{"compound": "Hg3Te2Cl2", "space_group": "I213", "system": "electrons", "method": "HSE06 + SOC", "absolute Seebeck coefficient S(T = 600 K) at doping level N = 1e+18 cm⁻³ [μV K⁻¹]": -606, "absolute Seebeck coefficient S(T = 600 K) at doping level N = 1e+19 cm⁻³ [μV K⁻¹]": -409, "absolute Seebeck coefficient S(T = 600 K) at doping level N = 1e+20 cm⁻³ [μV K⁻¹]": -218, "absolute Seebeck coefficient S(T = 600 K) at doping level N = 1e+21 cm⁻³ [μV K⁻¹]": -73}
{"compound": "wolframite InTaO4", "space_group": "P2/c", "system": "at 600 K", "method": "r²SCAN", "phonon thermal conductivity (κph) [W m-1 K-1]": 6.1, "kL (no isotope scattering) [W m-1 K-1]": 6.1, "lattice contribution to the thermal conductivity with 100 nm grains [W m-1 K-1]": 4.5, "lattice heat diffusivity [mm²/s]": 1.9, "volumetric heat capacity at constant volume [MJ/(m³ K)]": 3.16, "anharmonic linewidth/frequency (heat-capacity-weighted, %)": 3.3}
{"compound": "TiSiTe3", "space_group": "R-3", "method": "r²SCAN+rVV10", "remark": "without LO-TO splitting", "ω_max(Γ) [cm⁻¹]": 512}
{"compound": "Tl2SiSe3", "space_group": "P-1", "method": "r²SCAN + SOC", "S (undoped, 900 K) [μV K⁻¹]": -120}
{"compound": "2H-WS2", "space_group": "P63/mmc", "method": "HSE06 + SOC", "S (undoped, 900 K) [μV K⁻¹]": -96}
{"compound": "rock-salt CaSe", "system": "electrons", "method": "HSE06 + SOC", "absolute Seebeck coefficient S(T = 300 K) at doping level N = 1e+18 cm⁻³ [μV K⁻¹]": -487, "absolute Seebeck coefficient S(T = 300 K) at doping level N = 1e+19 cm⁻³ [μV K⁻¹]": -292, "absolute Seebeck coefficient S(T = 300 K) at doping level N = 1e+20 cm⁻³ [μV K⁻¹]": -119, "absolute Seebeck coefficient S(T = 300 K) at doping level N = 1e+21 cm⁻³ [μV K⁻¹]": -29}
{"compound": "cubic antiperovskite Ca3SiO", "system": "electrons", "method": "r²SCAN + SOC", "remark": "The undoped crystal's own electrons and holes change the coefficient by 10 μV/K or more up to 10¹⁸ per cm³ at 300 K, up to 10¹⁹ at 600 K and up to 10¹⁹ at 900 K, and the second set's often at heavier doping and lower temperature too. Those values, of which some even have their sign reversed, hang on the gap, and on giving electrons and holes the same relaxation time. r2SCAN usually makes a gap too narrow. HSE06 gives these bands a gap of 0.46 eV", "maximum S²σ/τ at 300 K [×10¹⁰ W/(m K² s)]": 4.5, "maximum S²σ/τ at 600 K [×10¹⁰ W/(m K² s)]": 12, "maximum S²σ/τ at 900 K [×10¹⁰ W/(m K² s)]": 20}
{"compound": "chalcopyrite NaPN2", "space_group": "I-42d", "method": "r²SCAN", "maximum polar LO phonon wavenumber [cm⁻¹]": 1202}
{"compound": "YWN3", "space_group": "R3c", "method": "r²SCAN", "maximum phonon frequency [cm⁻¹]": 984, "phonon band center [cm⁻¹]": 375, "Debye temperature from the mean lattice vibrational frequency [K]": 720, "width of the widest forbidden frequency range between phonon bands [cm⁻¹]": 115, "zero-point vibrational energy [meV/atom]": 69.8, "heat capacity per unit mass at constant volume and 298 K [J g⁻¹ K⁻¹]": 0.296}
{"compound": "Mo3Sc2Si4", "space_group": "Pnma", "method": "r²SCAN + SOC", "remark": "The undoped crystal's own electrons and holes change the coefficient by 10 μV/K or more up to 10²¹ per cm³ at 300 K, up to 10²¹ at 600 K and up to 10²¹ at 900 K, and the second set's often at heavier doping and lower temperature too. Those values, of which some even have their sign reversed, hang on the overlap, and on giving electrons and holes the same relaxation time. HSE06 gives these bands no gap", "σa/τ (undoped, 300 K) [×10¹⁸ per Ω m s]": 11, "σa/τ (undoped, 600 K) [×10¹⁸ per Ω m s]": 18, "σa/τ (undoped, 900 K) [×10¹⁸ per Ω m s]": 26, "σb/τ (undoped, 300 K) [×10¹⁸ per Ω m s]": 20, "σb/τ (undoped, 600 K) [×10¹⁸ per Ω m s]": 32, "σb/τ (undoped, 900 K) [×10¹⁸ per Ω m s]": 40}
{"compound": "FeS2O6", "space_group": "P-1", "method": "r²SCAN+U", "calculated smallest direct gap [eV]": 3.14}
{"compound": "SrTeO3·H2O", "space_group": "P21/c", "system": "electrons", "method": "r²SCAN + SOC", "absolute Seebeck coefficient S(T = 600 K) at doping level N = 1e+18 cm⁻³ [μV K⁻¹]": -686, "absolute Seebeck coefficient S(T = 600 K) at doping level N = 1e+19 cm⁻³ [μV K⁻¹]": -488, "absolute Seebeck coefficient S(T = 600 K) at doping level N = 1e+20 cm⁻³ [μV K⁻¹]": -294, "absolute Seebeck coefficient S(T = 600 K) at doping level N = 1e+21 cm⁻³ [μV K⁻¹]": -118}